DFT results

According to r2SCAN, a Ga atom (bonded to 4 O; 3.30 Å from the defect) at an O vacancy with one H 3.4 Å away (charge +1; as H on metal; the missing O was bonded to 2 Ga and 1 Zn; the metals nearest to the vacant site are Ga at 1.7 Å, Ga at 2.0 Å, Zn at 2.1 Å, Ga at 3.3 Å and Zn at 3.4 Å) in a-GaZnO (Ga:Zn = 2:1) (remark: not checked against measurements; a learned potential made the glass; without the cell's charged background, about 0.2 eV higher per unit of positive charge; with the core hole its sign may differ) has an initial-state Ga 1s binding-energy shift (relative to its element's mean in the defect-free film) of 0.43 eV and an initial-state Ga 1s binding-energy shift (relative to the same atom without the defect) of 0.65 eV. At the r2SCAN level, a Ga atom (bonded to 4 O; 3.61 Å from the defect) at an O vacancy (charge 0; the missing O was bonded to 2 In and 1 Ga; nearest metals In at 1.6 Å, Ga at 1.8 Å, In at 2.7 Å, Ga at 3.0 Å and Ga at 3.3 Å) in a-InGaO (In:Ga = 1:2) (remark: not checked against measurements; a learned potential made the glass; with the core hole its sign may differ) shows an initial-state Ga 1s binding-energy shift (relative to its element's mean in the defect-free film) of -0.34 eV and an initial-state Ga 1s binding-energy shift (relative to the same atom without the defect) of 0.11 eV. According to r2SCAN, a Ga atom (bonded to 4 O; 3.61 Å from the defect) at an O vacancy (charge +2; the missing O was bonded to 1 In and 2 Ga; nearest metals Ga at 2.1 Å, Ga at 2.4 Å, In at 2.5 Å, Ga at 3.6 Å and Ga at 3.6 Å) in a-InGaO (In:Ga = 1:5) (remark: not checked against measurements; a learned potential made the glass; includes a lasting rearrangement of the glass; without the cell's charged background, about 0.2 eV higher per unit of positive charge; with the core hole its sign may differ) has an initial-state Ga 1s binding-energy shift (relative to its element's mean in the defect-free film) of -0.09 eV and an initial-state Ga 1s binding-energy shift (relative to the same atom without the defect) of 0.08 eV. At the r2SCAN level, a Ga atom (bonded to 4 O; to 5 O without the defect; 1.84 Å from the defect) at an O vacancy (charge 0; the missing O was bonded to 3 Ga; nearest metals Ga at 1.6 Å, Ga at 1.8 Å, Ga at 2.1 Å, Ga at 3.1 Å and Ga at 3.3 Å) in amorphous Ga2O3 (remark: not checked against measurements; a learned potential made the glass; with the core hole its sign may differ) shows an initial-state Ga 1s binding-energy shift (relative to its element's mean in the defect-free film) of 0.19 eV and an initial-state Ga 1s binding-energy shift (relative to the same atom without the defect) of 0.30 eV. At the r2SCAN level, a Ga atom (bonded to 4 O; 3.14 Å from the defect) at an O vacancy holding one H (charge +1; as H on metal; the missing O was bonded to 3 In; nearest metals In at 2.0 Å, In at 2.1 Å, In at 2.4 Å, Ga at 3.1 Å and Zn at 3.3 Å) in amorphous oxide with a metal composition of In:Ga:Zn = 2:3:1 (remark: not checked against measurements; a learned potential made the glass; without the cell's charged background, about 0.2 eV higher per unit of positive charge; with the core hole its sign may differ) shows an initial-state Ga 1s binding-energy shift (relative to its element's mean in the defect-free film) of -0.65 eV and an initial-state Ga 1s binding-energy shift (relative to the same atom without the defect) of 0.02 eV. According to r2SCAN, a Ga atom (bonded to 5 O; 3.52 Å from the defect) at interstitial H (charge +1; as a hydroxyl; nearest metals Ga at 2.2 Å, Zn at 2.4 Å, Ga at 2.7 Å, In at 2.8 Å and In at 2.9 Å) in amorphous In-Ga-Zn oxide (In:Ga:Zn = 1:4:1) (remark: not checked against measurements; a learned potential made the glass; without the cell's charged background, about 0.2 eV higher per unit of positive charge; with the core hole its sign may differ) has an initial-state Ga 1s binding-energy shift (relative to its element's mean in the defect-free film) of 0.03 eV and an initial-state Ga 1s binding-energy shift (relative to the same atom without the defect) of 0.09 eV.